Simulation summary

(010) CoAl2Si2 surface [C2/m, no. 12], 5.5 Å thick layer / DFT-LDA / work function: 4.94 eV
Sc2Pd3Sn2 [R3m], (11-20) surface, 6.8 Å film / HSE / work function: 4.03 eV
(110) Ta5Rh surface [P4/mmm, no. 123], 4.6 Å thick layer / r²SCAN / work function: 4.47 eV
Sr3PdSn3Bi2, (10-10) surface slab, film thickness ~14 Å, plane indexed on the ordered lattice, Ba replacing the outermost Sr atoms / r²SCAN (remark: doubtful) / work function: 2.46 eV
(100) MgZr2In surface [I4/mmm, no. 139], 8.7 Å thick layer / HSE / work function: 3.83 eV
CuNb2Se6 [C2/m, no. 12], ultrathin sheet, layer number N = 1 / vdW-DF-cx / work function: 5.18 eV
Mg4ScSe5 [I4/mmm], (100) surface, 7.7 Å film / GGA-PBEsol / work function: 3.44 eV
(110) Pt3Au surface [Pmmm, no. 47], 11.4 Å thick layer / TASK / work function: 5.43 eV